Zr2Au3Zn5 in Cmc21 by r²SCAN => average volume per atom 17.1 A^3/atom
henmilite Ca2CuB2O12H12 in P-1, no. 2 by r²SCAN => electron effective mass along a direction 16° from [100] 4.4 m_0, electron effective mass me* at 14° from c 8.3 m_0
Sr2SmCu2TaO8 in P4/mmm by r²SCAN => K0 151 GPa
monoclinic Cr5LiS8 in Cm, no. 8 by r²SCAN => first-neighbor distance r(Cr–S) 2.34 Å, first-neighbor distance r(Li–S) 2.54 Å
Pd6Ga2P in P-62m by r²SCAN => maximum ρλ over the transport axes 17.6 ×10⁻¹⁶ Ω m²
monoclinic Cr3GaLi4O8 in P2/m, no. 10 by r2SCAN+U => average volume per atom 8.8 A^3/atom
C18H10F2N2O4 in P-1 by r2SCAN+rVV10 => energy above the hull (EAH) 326 meV atom⁻¹, cohesive energy of the solid 5.40 eV/atom, volumetric mass density 1.65 g/cm³
monoclinic C14H4N4O2S2 in P2_1/c, no. 14 by r2SCAN+rVV10 => electron effective mass mn* (density of states) 6.8 m_0, effective density of states in the conduction band at 300 K 4.4e+20 cm^-3, CB1–CB2 separation 0.00 eV, hole effective mass mh* 4.1 m_0, hole density-of-states effective mass 3.9 m_0, valence-band effective DOS at 300 K 2e+20 cm^-3
Mg3Rh3Ga2B in P-62m by r²SCAN => Rh 4d orbital occupancy per atom 8.5, band center ε_4d − EF of occupied Rh states -2.74 eV, Ga 4s orbital occupancy per atom 1.4, band center ε_4s − EF of occupied Ga states -6.94 eV, Ga 4p orbital occupancy per atom 2.8, band center ε_4p − EF of occupied Ga states -3.23 eV
monoclinic Sc2UCa3As6 in C2/m, no. 12 by r2SCAN shifted to the HSE06 gap => refractive index (589 nm, nearly ⊥ ab plane) 4.24, refractive index at 589 nm for light polarized at 9° to a 4.87, refractive index at 589 nm for light polarized along b 4.94
tetragonal MgSm2Ge2 in P4/mbm, no. 127 by r²SCAN => mean atoms-in-molecules (AIM) charge on Sm 1.33 e, mean atoms-in-molecules (AIM) charge on Mg 0.94 e, mean atoms-in-molecules (AIM) charge on Ge -1.80 e
monoclinic Al12Mg16Si in Cm, no. 8 by r²SCAN => ⟨V_Bader⟩(Mg) 8.1 Å³, ⟨V_Bader⟩(Al) 33.3 Å³, ⟨V_Bader⟩(Si) 36.6 Å³
monoclinic Au2Ba5N2 in C2/m, no. 12 by r2SCAN+rVV10 => Ba 5p orbital occupancy per atom 6.0, band center ε_5p − EF of occupied Ba states -13.48 eV, Au 5d orbital occupancy per atom 9.9, band center ε_5d − EF of occupied Au states -4.58 eV, N 2p orbital occupancy per atom 4.7, band center ε_2p − EF of occupied N states -1.36 eV
ZnAl2VO6 in C2/c by r2SCAN+U => average volume per atom 10.8 A^3/atom
HfNb2Co9 in R-3m by r²SCAN => shortest Co–Co distance 2.37 Å, first-neighbor distance r(Hf–Co) 2.74 Å, first-neighbor distance r(Nb–Co) 2.76 Å
cubic Co in P4_132, no. 213 by r²SCAN => formation energy per atom 0.05 eV/atom; vs experiment: Co (β, fcc, Fm-3m): formation enthalpy = 0.11 kcal/mol, or 0.00477 eV/atom (298 K, relative to hexagonal α-Co)